r2SCAN+U predicts that Ba2LaFe3O8 (P4/mmm) has a band-gap shift per unit pressure of -42.1 meV/GPa, a calculated band gap volume deformation potential of 5.75 eV, a calculated dE_g^dir/d ln V of 4.85 eV, a volume scaling exponent of the magnetic moment of 0.13 and a bulk modulus −V(∂P/∂V) of 137 GPa.
DFT-r2SCAN gives Ti2Pd2Cu2InAl (P-4m2) an unscreened plasma energy of the conduction electrons of 3.14 eV, a lowest bare plasma energy over all polarisations of 2.94 eV, an energy of the lowest plasmon mode of 13.78 eV, a solar absorptance of an opaque sample of 49 %, a luminous transmittance T_lum for a 10 nm thin film of 34 % and an energy width ΔE of the hyperbolic window of 0.00 eV.
DFT-r2SCAN predicts that GaIn2La9 (P4/mmm) has a volume scaling exponent of the magnetic moment of 10.4 and a bulk modulus −V(∂P/∂V) of 37.8 GPa.
DFT-HSE06 predicts that HfSc2Cs2S6 (C2/m) has a calculated E_g^dir of 3.17 eV, a calculated electronic band gap E_g with SOC included of 2.53 eV and a calculated min. direct gap (incl. SOC) of 3.16 eV.
r2SCAN+rVV10 shifted to the HSE06 gap predicts that TiAgRbBr6 (P312) has a long-wavelength limit of the optical refractive index n_∞ of 2.04, an ion-clamped dielectric constant of 4.15, a real part of the complex refractive index at 589 nm of 2.71, a double refraction at long wavelengths of 0.121, a birefringence (λ = 589 nm) of 0.762 and an absorption threshold for vertical transitions at α = 1 μm⁻¹ of 2.08 eV.
DFT-r2SCAN predicts that RhFeMg4La2 (Amm2) has an AFM ordering temperature (T_N) of 320 K, a T_MFA of 483 K, a Curie–Weiss temperature of 414 K, a magnon bandwidth of 168 meV and a maximum spin-wave velocity of 20 km s⁻¹.
r2SCAN shifted to the HSE06 gap gives Cu2SiS3 (Imm2) an index of refraction along a at a wavelength of 589 nm of 2.95, a RI at 589 nm (along b) of 2.94 and a refractive index n in the crystallographic c direction at λ = 589 nm of 3.24.
r2SCAN+rVV10 predicts that CuRb2P (Cmcm) has a principal EFG component V_zz at the Rb site of -3.59 ×10²¹ V/m², an electric field gradient asymmetry η at the rubidium nucleus of 0.21, a magnitude of e²qQ/h at the Rb site of 11.6 MHz, a highest zero-field quadrupole resonance frequency of the Rb nuclei of 5.83 MHz, a principal EFG component V_zz at the Cu site of -10.4 ×10²¹ V/m² and an electric field gradient asymmetry η at the copper nucleus of 0.04.
DFT-r2SCAN gives Co3ZrHf2 (P4/mmm) a local magnetic moment on Hf of -0.19 μ_B and a local magnetic moment on Zr of -0.20 μ_B.
DFT-HSE06 predicts that TiEuSiO5 (C2/c) has a calculated E_g^dir of 0.70 eV.
DFT-r2SCAN predicts that pyrochlore Ta2Sn2O7 has a calculated E_g^dir of 1.80 eV and a calculated electronic band gap E_g with SOC included of 1.60 eV.
r2SCAN+U gives Ni2GeF8 (C2/m) a G of 37.7 GPa, a Young's modulus of 99.0 GPa, a Poisson's ratio of 0.31, a ρ_calc of 4.64 g/cc, a bulk modulus −V(∂P/∂V) of 86.6 GPa and an A_U of 2.1.